Relaxed structures from a DFT study of interstitial O near the interface of SiO2 on Si0.5Ge0.5(001) strained to Si

They can include metastable forms and reference structures, such as a clean host or a free molecule. Learned potentials proposed many of the starting structures, and made any amorphous part.

A periodic cell (Ge88H12O139Si178, charge -2), relaxed in HSE06:
417
Lattice="10.8886 10.8886 0 -10.8886 10.8886 0 0.5626 0.159 30.5215" pbc="T T T"
O -8.023 8.159 0.149
O 2.859 8.158 0.15
O -2.518 2.668 0.274
O -2.514 13.564 0.271
Si 1.692 7.079 0.598
Si -6.952 9.318 0.639
Si 3.933 9.314 0.639
Si 4.406 15.045 0.632
Si -6.486 15.054 0.63
Si 1.7 17.967 0.594
Si -1.744 9.117 0.742
Si -9.572 12.111 0.701
Si 1.327 12.11 0.707
Si -1.741 19.998 0.745
Si -3.377 7.345 0.775
Si -3.603 12.434 0.777
Si 7.282 12.423 0.773
Si -1.438 14.676 0.843
Si -3.378 18.234 0.776
Si -1.447 3.778 0.859
Si 2.815 5.407 1.883
Ge -5.262 8.223 1.948
Ge 5.624 8.221 1.948
Si 2.817 16.292 1.88
Si -2.576 5.493 2.019
Ge 0.131 8.229 1.967
Si -8.088 10.865 2.014
Si 2.806 10.863 2.019
Ge -5.182 13.68 2.048
Ge 5.712 13.675 2.05
Si -2.572 16.382 2.012
Ge 0.135 19.112 1.966
Si -2.599 10.823 2.125
Si 8.29 10.818 2.125
Ge 0.118 2.625 2.174
Ge 0.121 13.52 2.165
Ge -6.675 6.767 3.32
Ge 4.212 6.769 3.324
Si 1.546 4.076 3.391
Ge -1.172 6.792 3.442
Si -9.399 9.537 3.435
Si 1.489 9.539 3.437
Ge -6.679 12.273 3.365
Ge 4.213 12.271 3.369
Si 1.547 14.965 3.389
Ge -1.172 17.678 3.44
Si -3.874 4.146 3.474
Si -4.001 9.55 3.482
Si 6.886 9.547 3.482
Si -3.874 15.041 3.468
Ge -1.254 12.16 3.559
Ge 9.631 12.154 3.566
Si -8.012 8.169 4.756
Si -2.582 8.191 4.806
Si 2.876 8.172 4.759
Si -8.003 13.649 4.803
Si 2.885 13.649 4.801
Ge -5.323 16.32 4.837
Ge 0.185 16.276 4.848
Ge 5.563 16.317 4.836
Si -2.583 19.077 4.804
Si -2.57 2.759 4.861
Ge 0.185 5.389 4.85
Ge 0.151 10.806 4.931
Ge -5.349 10.896 4.868
Ge 5.54 10.893 4.869
Si -2.567 13.654 4.851
Ge 0.152 21.689 4.932
Ge -3.908 6.81 6.23
Ge 1.578 6.801 6.226
Si -6.726 9.509 6.216
Si 4.162 9.511 6.22
Ge -9.337 12.258 6.235
Ge -3.915 12.278 6.246
Ge 1.554 12.258 6.236
Si -6.688 14.973 6.239
Si 4.198 14.97 6.238
Ge -3.908 17.703 6.235
Ge 1.577 17.687 6.224
Si -1.219 4.064 6.252
Si -1.274 9.487 6.277
Ge 6.968 12.271 6.256
Si -1.219 14.952 6.251
Si -1.275 20.371 6.275
Si -2.575 5.398 7.626
Ge -5.312 8.203 7.632
Ge 0.152 8.164 7.642
Ge 5.575 8.208 7.637
Si -8.037 10.842 7.635
Si 2.854 10.847 7.64
Si -2.572 16.287 7.627
Ge 0.148 19.046 7.639
Ge 0.153 2.734 7.666
Si 2.884 5.415 7.659
Si -2.591 10.867 7.653
Si 8.299 10.857 7.657
Ge 0.157 13.625 7.667
Ge -5.295 13.657 7.654
Ge 5.585 13.655 7.658
Si 2.882 16.302 7.657
Si 1.552 4.068 9.049
Ge -1.233 6.764 9.036
Si -3.936 9.541 9.043
Si 1.524 9.515 9.047
Ge -6.693 12.239 9.012
Ge 4.191 12.242 9.028
Ge -1.232 17.648 9.042
Si 1.514 20.403 9.041
Ge 4.212 6.808 9.078
Si 6.953 9.537 9.056
Ge -1.244 12.234 9.082
Ge 9.633 12.236 9.08
Si -3.893 14.975 9.06
Si 1.556 14.954 9.055
Si 6.993 14.97 9.056
Ge 4.211 17.693 9.073
Si -2.582 8.178 10.389
Ge -5.34 10.867 10.45
Si -7.998 13.615 10.436
Si -2.59 19.046 10.403
Ge 0.157 5.376 10.451
Si 2.858 8.207 10.474
Ge 0.162 10.836 10.484
Ge 5.57 10.89 10.46
Si -2.584 13.636 10.485
Si 2.893 13.628 10.459
Si 8.297 13.636 10.489
Ge -5.267 16.303 10.482
Ge 0.165 16.266 10.458
Ge 5.621 16.3 10.474
Si 2.847 19.088 10.46
Ge 0.145 21.719 10.473
Si -1.264 9.466 11.818
Si 9.593 9.477 11.813
Ge -9.317 12.232 11.845
Si -6.667 14.944 11.848
Si -1.223 4.07 11.874
Ge -3.869 6.825 11.855
Ge 1.548 6.766 11.858
Si -6.744 9.566 11.87
Si 4.184 9.572 11.868
Ge 1.593 12.224 11.876
Ge -3.969 12.255 11.869
Ge 6.916 12.283 11.908
Si 4.238 14.948 11.868
Si -1.212 14.951 11.881
Ge -3.874 17.7 11.894
Ge 1.55 17.658 11.869
Ge 0.173 2.701 13.238
Ge 0.097 8.115 13.239
Ge -5.315 8.233 13.193
Ge 5.595 8.254 13.233
Si -2.642 10.785 13.17
Si 8.245 10.797 13.191
Ge 0.06 18.999 13.212
Si -2.541 5.433 13.263
Si 2.921 5.388 13.253
Si -8.068 10.858 13.349
Ge -5.356 13.624 13.344
Ge 0.199 13.608 13.261
Si -2.532 16.285 13.293
Si 2.94 16.294 13.265
Si 2.911 10.886 13.363
Ge 5.574 13.701 13.405
Ge -1.243 12.106 14.498
Ge 9.558 12.2 14.51
Si 1.571 4.054 14.622
Ge 4.275 6.819 14.618
Si 1.53 9.413 14.585
Si -3.965 9.523 14.649
Si 1.377 20.344 14.611
Si -3.786 4.132 14.721
Si 6.922 9.564 14.707
Si -3.862 14.945 14.671
Si 1.622 14.949 14.651
Ge 4.273 17.739 14.654
Ge -1.227 6.753 14.762
Ge -6.751 12.253 14.83
Ge -1.25 17.672 14.772
Ge 4.211 12.28 14.886
Si 0.1 10.702 15.86
Si 10.799 10.739 15.908
Si -2.501 13.507 15.939
Si 2.848 8.114 16.02
Si 8.14 13.371 15.986
Ge -5.072 16.462 16.032
Si 2.776 19.062 15.976
Ge 0.199 5.296 16.1
Ge -5.023 5.692 16.105
Si -2.617 8.225 16.064
Si 8.232 8.213 16.104
Ge 0.264 16.265 16.069
Si 2.952 2.958 16.21
Ge -5.265 10.86 16.158
Si 3.043 13.891 16.248
Ge 5.625 10.863 16.263
O 1.012 0.838 16.614
O 1.111 11.762 16.589
Si -0.995 3.519 17.14
Si -0.802 14.485 17.201
Si 4.225 4.524 17.321
Si -1.424 9.737 17.334
Si 1.823 6.503 17.361
Si -6.913 9.601 17.356
Si -3.56 12.021 17.4
Si 4.284 15.494 17.381
Si 1.845 17.45 17.403
Si 4.087 9.454 17.466
Si 9.307 9.748 17.471
Si 0.692 2.008 17.697
O 2.184 2.67 17.676
Ge 6.981 6.942 17.668
Si 0.812 12.89 17.712
O 2.29 13.564 17.72
Ge -3.931 7.196 17.78
O 3.07 5.561 17.859
O -2.45 10.908 17.881
O 3.106 16.532 17.898
H -7.806 10.585 18.026
H 3.113 10.334 18.172
O 8.244 10.79 18.163
Si 6.815 11.617 18.197
H -1.347 4.01 18.489
H -1.246 14.89 18.545
O -0.839 8.949 18.646
O 7.11 13.179 18.595
O -5.838 14.804 18.586
O 1.136 7.161 18.685
O -4.063 12.848 18.712
O 5.063 14.902 18.676
O 1.115 18.042 18.728
O -0.873 19.789 18.685
Si 5.448 8.194 18.913
Si -5.55 8.557 18.887
O 0.325 12.121 19.046
O 0.285 1.246 19.064
Si -0.195 7.675 19.419
O 5.742 11.241 19.351
Si -4.554 14.241 19.374
Si 6.391 14.354 19.426
O -1.256 6.447 19.495
O -3.31 15.279 19.463
O -1.273 17.257 19.514
Si -0.242 18.517 19.461
O -3.35 4.603 19.582
Si -2.853 16.844 19.645
Si -2.841 6.126 19.711
O -4.955 9.851 19.729
O 4.64 7.162 19.926
O 6.398 9.046 19.904
O -6.129 7.541 20.048
Si 0.004 1.219 20.642
Si 0.073 12.154 20.635
Si 5.681 10.393 20.822
O 0.226 8.177 20.895
O -5.067 13.95 20.862
O 5.908 13.918 20.882
O 0.186 19.01 20.94
O 9.314 12.014 20.998
O -1.515 12.099 21.014
O 0.63 2.572 21.238
Si -5.222 10.401 21.23
O -10.18 10.761 21.228
O 0.72 13.517 21.166
O -3.178 17.18 21.21
O -3.076 6.501 21.294
O 0.739 10.81 21.254
O -6.238 11.647 21.32
Si 4.488 7.671 21.469
O 4.704 11.619 21.512
O -7.657 13.818 21.507
O 3.328 13.864 21.509
O 4.637 9.262 21.553
Si -6.3 7.673 21.654
O 7.038 10.732 21.704
Si -6.194 13.21 21.734
O -3.813 10.898 21.817
Si 4.773 13.171 21.765
O 3.001 7.215 21.946
Si 0.094 9.459 21.862
O 1.649 15.857 21.9
Si 0.064 20.318 21.884
O 1.569 4.915 21.979
Si 1.861 14.235 22.049
O 3.067 18.174 22.026
Si 1.768 3.299 22.101
O -5.902 9.191 22.073
O -1.492 9.72 22.1
Si -2.258 11.142 22.098
Si 8.533 11.057 22.066
O 9.388 9.682 22.176
O -5.344 6.672 22.474
O 5.527 6.894 22.46
Si -3.926 17.088 22.642
Si -3.825 6.183 22.697
Si 2.339 6.058 22.824
Si 2.353 16.968 22.831
O -3.812 4.623 23.144
O -4.03 15.53 23.121
O 0.802 9.164 23.274
O -5.7 13.424 23.263
O 5.231 13.534 23.292
O 0.828 20.051 23.28
O 8.623 11.802 23.502
O 1.572 2.757 23.608
O 3.509 5.266 23.622
O -2.13 11.817 23.554
O 1.576 13.721 23.555
O 3.493 16.162 23.644
O -3.152 17.864 23.846
O 1.368 6.694 23.949
O -3.19 7.041 23.919
O 1.339 17.575 23.927
Si -4.716 14.419 24.076
Si 6.26 14.465 24.091
H 1.994 3.217 24.337
H 2.089 14.084 24.279
Si 0.693 8.069 24.445
Si 0.685 18.953 24.446
O -0.838 7.757 24.773
O -0.848 18.66 24.771
O -3.653 13.494 24.87
O 7.25 13.511 24.944
Si -2.789 12.133 24.979
Si 8.073 12.119 24.965
Si 3.922 5.124 25.16
Si -2.282 7.269 25.23
O -5.577 15.205 25.202
O 5.419 15.348 25.17
Si 3.969 16.036 25.164
Si -2.297 18.14 25.181
O -3.703 10.863 25.452
O 7.16 10.865 25.476
O 2.722 4.242 25.816
O 1.386 8.638 25.773
O 2.825 15.095 25.839
O 4.049 17.491 25.849
O 1.392 19.492 25.782
O 4.07 6.567 25.853
O 9.348 12.345 25.95
O -2.153 5.865 26.043
O -1.562 12.382 26.004
O -2.153 16.749 26.024
O 7.956 8.406 26.137
O -2.881 8.437 26.194
O -5.412 8.842 26.22
O 5.44 8.843 26.226
H -8.076 10.622 26.343
Si -3.984 9.597 26.431
Si 6.879 9.583 26.422
H 2.844 10.617 26.379
O 0.783 2.673 26.668
O 0.795 13.585 26.653
Si -6.318 7.687 26.923
Si 4.558 7.671 26.926
Si -8.734 9.446 26.923
Si 2.158 9.445 26.932
Si -0.726 2.229 27.098
Si 2.046 3.569 27.114
Si -0.705 13.15 27.124
Si 2.073 14.459 27.112
O -1.507 3.616 27.452
Si -1.898 5.195 27.49
O -1.485 14.536 27.476
Si -1.886 16.113 27.484
O -7.603 8.446 27.558
O 3.258 8.406 27.557
O -7.727 13.534 27.823
O -3.97 10.203 27.94
O 6.913 10.167 27.944
O 3.143 13.513 27.863
O -5.549 15.065 27.935
O 5.314 15.054 27.929
O -5.456 6.85 28.024
O 5.429 6.857 28.036
O 1.096 9.954 28.048
O 1.097 20.841 28.044
O 1.633 4.756 28.115
O 1.641 15.663 28.087
O -0.682 6.025 28.202
O -0.668 16.946 28.188
O -3.262 5.353 28.338
O -0.52 12.084 28.342
O 10.331 12.054 28.322
O -5.489 12.371 28.288
O 5.405 12.357 28.282
O -3.249 16.274 28.336
Si -6.293 13.748 28.526
Si 4.594 13.728 28.534
Si 6.044 16.35 28.597
Si -4.831 16.364 28.605
Si 11.016 10.768 29.048
Si -4.718 11.143 29.018
Si 6.173 11.125 29.012
Si 0.595 5.527 29.071
Si 0.14 10.778 29.057
Si 0.605 16.428 29.053
O 9.923 9.748 29.687
O -0.968 9.767 29.688
O 1.424 6.711 29.795
O -5.777 10.235 29.842
O 5.105 10.23 29.842
O 1.439 17.602 29.787
H -3.108 7.253 29.87
H -3.108 18.151 29.869
O -3.627 11.815 29.992
O 7.262 11.8 29.988
O 0.018 4.481 30.143
O 4.433 14.049 30.113
O -6.476 14.074 30.103
O 0.02 15.379 30.121
H 2.5 2.267 30.243
O 5.79 5.4 30.209
H 2.506 13.154 30.247
O 5.775 16.284 30.201
O -9.944 11.25 30.352
O 0.961 11.237 30.365
